{"compound": "cubic GaP(110)/cubic BaS(100) heterostructure", "method": "r²SCAN+rVV10 with HSE06 band edges", "valence offset (film less substrate) [eV]": 0.425, "conduction offset (film less substrate) [eV]": -0.428}